Crystal; Symmetry; Case; Functional; Remark; Defect formation enthalpy ΔH_f [eV]
Nb5Ru; P4/mmm; neutral Nb vacancy (site 1 of 3), 24-atom cell, Nb-rich; PET-MAD-S 1.6 (machine-learned potential); -; 2.72
Cd6Zn2SSe7; P3m1; neutral Cd vacancy (site 4 of 6), 48-atom cell, from the pure elements; r2SCAN; -; 3.63
zincblende zinc polonide; -; neutral Po on the Zn site (Po_Zn), Po-rich limit, 32-atom supercell; PET-MAD-S 1.6 (machine-learned potential); -; 1.32
Mg5IrPt4; P4/mmm; neutral Mg-on-Pt antisite (next to 8 Mg and 6 Pt), 40-atom cell, from the pure elements; r2SCAN; -; 1.64
PdAu4Ag5; P4/mmm; neutral vacancy on the Ag sublattice (V_Ag) (site 2 of 3), 40-atom cell, chemical potentials of the pure elements; r2SCAN; -; 1.13
La2Ru2Al; Immm; neutral vacancy on the Ru sublattice (V_Ru), 35-atom cell, chemical potentials of the pure elements; HSE06; doubtful: it includes the strain energy of another functional's geometry; 0.82
CsNa2Bi; Pmmn; neutral vacancy on the Bi sublattice (V_Bi), 32-atom cell, chemical potentials of the pure elements; r²SCAN+SOC; doubtful: it includes the strain energy of another functional's geometry; 3.01
Sc2Ti2BiSb; I4mm; neutral Sc on the Bi site (Sc_Bi), 30-atom cell, chemical potentials of the pure elements; MS-B86bl; doubtful: it includes the strain energy of another functional's geometry; 3.07
TlCr5S8; C2/m; neutral vacancy on the Cr sublattice (V_Cr) (site 2 of 3), 28-atom cell, chemical potentials of the pure elements; PET-OMat-S (machine-learned potential); not the ground state; 2.41
V2NbMoTe8; Pmm2; neutral interstitial H (H_i), 24-atom cell, chemical potentials of the pure elements; r²SCAN+rVV10; -; -0.44
La2Rh3GaSi4; P-4m2; neutral vacancy on the Si sublattice (V_Si) (site 3 of 3), 30-atom cell, chemical potentials of the pure elements; PBEsol; -; 2.42
Al6PAs5; P-4m2; neutral vacancy on the Al sublattice (V_Al) (site 2 of 3), 48-atom cell, chemical potentials of the pure elements; PBEsol; doubtful: the cell, or its vacuum, may be too small for this result; 3.47
TiNb3C2N2; I4/mmm; neutral Nb vacancy (next to 4 C and 2 N), 32-atom cell, from the pure elements; OFR2; doubtful: it includes the strain energy of another functional's geometry; 3.34
Cd5S3Te2; Cm; neutral Cd on the Te site (Cd_Te) (site 1 of 2), 30-atom cell, chemical potentials of the pure elements; r2SCAN; -; 2.84
Cs2CaMnF6; Fm-3m; neutral vacancy on the Cs sublattice (V_Cs), 30-atom cell, chemical potentials of the pure elements; r2SCAN; -; 4.09
CoCuAl2; Fm-3m; neutral Al on the Co site (Al_Co), 32-atom cell, chemical potentials of the pure elements; r2SCAN; -; 1.33
MgAl2Se4; I-4; neutral vacancy on the Se sublattice (V_Se), 56-atom cell, chemical potentials of the pure elements; r2SCAN; -; 3.72
CdHg6SeTe6; Imm2; neutral Se-on-Hg antisite (site 3 of 3), 28-atom cell, from the pure elements; r2SCAN; -; 1.41
Al8P7As; Pm; neutral As self-interstitial (As_i), 32-atom cell, chemical potentials of the pure elements; r2SCAN; -; 4.41
TiW; Pmmn; neutral Ti vacancy (next to 6 Ti and 8 W), 32-atom cell, Ti-rich; PBEsol; -; 2.31
Ti4RuNi3Si4; Pm; neutral vacancy on the Si sublattice (V_Si) (site 4 of 4), 24-atom cell, chemical potentials of the pure elements; TM; doubtful: it includes the strain energy of another functional's geometry; 4.13
Mg3MnN3; P-3; neutral interstitial H (H_i), 42-atom cell, chemical potentials of the pure elements; LDA; doubtful: it includes the strain energy of another functional's geometry; 0.32
MgLa14Bi; P4/mmm; neutral La self-interstitial (La_i), 32-atom cell, chemical potentials of the pure elements; r²SCAN+D3(BJ)+SOC; doubtful: it includes the strain energy of another functional's geometry; 0.63
BaAlGe; P6_3/mmc; neutral Ba self-interstitial (Ba_i), 48-atom cell, chemical potentials of the pure elements; r²SCAN+SOC; doubtful: it includes the strain energy of another functional's geometry; 1.98